Simulation summary

| Formula | Case | Method | Remark | Absolute height of the 1st of 2 peaks in the oxygen K-edge absorption spectrum [Mb] | σ_abs at O K-edge peak 2 of 2 [Mb] |
|---|---|---|---|---|---|
| a-InGaZnO4 (cooling rate 3 K/ps) | O atom (of a hydroxyl; neighbours Zn at 2.13 Å (which has 5 O), In at 2.21 Å (5 O), In at 2.49 Å (6 O); H at 0.970 Å; 0.97 Å from the defect) at interstitial H (charge +1; as a hydroxyl; nearest metals Zn at 2.4 Å, Zn at 2.5 Å, In at 2.6 Å, In at 2.8 Å and Ga at 3.3 Å), 1 eV broadening applied, energy calibrant: measured ZnO peak | LAK with a full core hole on r2SCAN geometries | not checked against measurements; a learned potential made the glass | 1.37 | 0.77 |